- AgNbWAl$_{9}$ [Fmm2]: PET-OMAD-S (machine-learned potential) (remark: without LO-TO splitting) highest zone-center phonon 356 cm⁻¹
- LiTiRhGe [F$\bar{4}$3m]: r2SCAN meta-GGA (remark: doubtful: two programs disagree under PBEsol) hole mass (harmonic mean over directions) 0.876 m_e
- W$_{2}$VB$_{4}$ [Immm]: optB88-vdW density of states within about 0.2 eV of the Fermi level 0.398 states/eV per atom
- Sr$_{4}$MgTe$_{5}$ [I4/mmm]: r²SCAN+rVV10 hole mass (harmonic mean over directions) 0.424 m_e
- AgMnAlTe3 [Cm]: r²SCAN0 (remark: not the ground state) magnetic moment 0.8 μB per atom
- Mg$_{2}$SSe [P3m1]: HSE03 computed smallest direct gap 3.668 eV
- Ra$_{2}$Cu$_{4}$AsP$_{3}$ [Amm2]: DFT (PBEsol) formation energy -0.5 eV per atom
- K$_{2}$Mg$_{2}$Si$_{2}$O$_{7}$ [P$\bar{3}$1m], at 3 GPa: HSE06 hybrid DFT lowest optical phonon at the zone centre (negative if imaginary) 139.0 cm⁻¹
- Ir2CoNi [C2/m]: PBEsol+SOC density of states within about 0.2 eV of the Fermi level 1.384 states/eV per atom, largest spin moment on one atom 1.580 μB, largest orbital moment on one atom, in size 0.084 μB
- Hf$_{2}$CuNi$_{3}$Al$_{2}$ [P$\bar{4}$m2]: r²SCAN-L density of states within about 0.2 eV of the Fermi level 0.611 states/eV per atom
- Zr5Mo [C2/m], +1.2% biaxial strain in the (001) plane: DFT (PBEsol) density of states within about 0.2 eV of the Fermi level 1.327 states/eV per atom, energy relative to the unstrained cell 3.112 meV/atom, mean in-plane stress, positive in tension 1.946 GPa
- Rb$_{2}$AlH$_{5}$ [P4/mmm], on the lattice of Cs2AlH5: HSE06 hybrid DFT lowest optical phonon at the zone centre (negative if imaginary) 18.41 cm⁻¹
- Sn3S5Se [R3]: DFT-LDA volume 22 Å³ per atom
- Cs$_{2}$Rb$_{3}$KAt$_{6}$ [Cm]: PBE0 computed band gap 4.6 eV
- HfPt$_{2}$Se$_{6}$ [R$\bar{3}$]: rVV10 hole mass (harmonic mean over directions) 0.498 m_e, shear modulus (Hill average) 18.01 GPa, Young's modulus (Hill average) 46.55 GPa, elastic constant C11 98.63 GPa, elastic constant C12 35.13 GPa
- Ga$_{4}$NAs$_{2}$P [R3m]: r2SCAN meta-GGA (remark: without LO-TO splitting) highest zone-center phonon 584 cm⁻¹
- YNbO$_{4}$ (yttrium niobate) [C2/m]: r2SCAN meta-GGA electron effective mass 1.25 electron masses
- MgTl$_{2}$SiS$_{4}$ [I$\bar{4}$2m]: r2SCAN meta-GGA formation energy -0.9 eV per atom
- HfCuCd [P4/nmm]: DFT (PBEsol) formation energy 0.1 eV per atom
- LuAlSi$_{2}$O$_{7}$ [C2]: AM05 electron effective mass 0.46 electron masses
- BaGeAs$_{2}$O$_{8}$ [C2/m]: vdW-DF-cx formation energy -1.8 eV per atom
- AlB2-type manganese diboride [P6/mmm], -0.75% uniaxial strain along [1-100]: r²SCAN+SOC magnetic moment 0.0 μB per atom; vs experiment: unstrained MnB2 (AlB2 type, P6/mmm): saturation moment per atom = 0.0833 μB (bulk magnetic measurements)
- VSi$_{2}$C$_{3}$ [P3m1]: HSE06 hybrid DFT formation energy -0.1 eV per atom
- Ti$_{3}$Ru [P4/mmm]: PET-OMat-S (machine-learned potential) volume 16 Å³ per atom